Formula  Symmetry  System  Method  Calculated band gap [eV]
tetragonal Al1 O6 Sc1 Y2  P4/mmm  using the Bi2ScAlO6 cell parameters  GGA-PBEsol  2.32